Calculations on BeHgGeS4 (space group I-4) with v2-sregTM (remark: doubtful) yield a hole mass (harmonic mean over directions) of 0.462 m_e.
Calculations on Au5Cu3 (space group P4/mmm, #123) with DFT-PBEsol yield a bulk modulus of 171 GPa.
Calculations on CsKRb2Br4F4 (space group Amm2, #38) with DFT (LDA) yield a mean electron effective mass of 1.00 electron masses.
Calculations on NbRuNiCu (space group Pmmm) with TM yield a formation energy of -0.2 eV per atom.
With DFT-PBEsol, we obtain for Y2ZrN3 (space group P-3m1, #164) a formation energy of -1.9 eV per atom.
Calculations on Al2InGaAsSb3 (space group Amm2, #38) with DFT-r2SCAN yield a formation energy of -0.3 eV per atom.
With DFT-r2SCAN, we obtain for Ca3MgPAsI2 (space group Pm, #6) a bulk modulus of 32 GPa.
With DFT-PBEsol, we obtain for MgDy2Co2 (space group Immm, #71) (under an applied pressure of 1.5 GPa) a net magnetic moment of 2.0 μB per atom.
With r2SCAN+D3(BJ), we obtain for MgZn3S2Se2 (space group R3m, #160) (uniaxially strained by +0.5% along [0001]) an energy relative to the unstrained cell of 0.181 meV/atom and a uniaxial stress, positive in tension of 0.538 GPa.
Calculations on BaMnWO6 (space group P312, #149) (uniaxially strained by +1% along [11-20]) with GW (G0W0@r2SCAN) yield a theoretical band gap of 3.6 eV.
With optB88-vdW, we obtain for CoNiB2 (space group Amm2) a volume of 8 Å³ per atom.
Calculations on Hg2Zn3Se4Te (space group R3m, #160) with BEEF-vdW yield a shear modulus (Hill average) of 14.80 GPa, a Young's modulus (Hill average) of 39.82 GPa, an elastic constant C11 of 66.70 GPa, an elastic constant C12 of 31.16 GPa, an elastic constant C13 of 27.71 GPa and an elastic constant C33 of 79.91 GPa.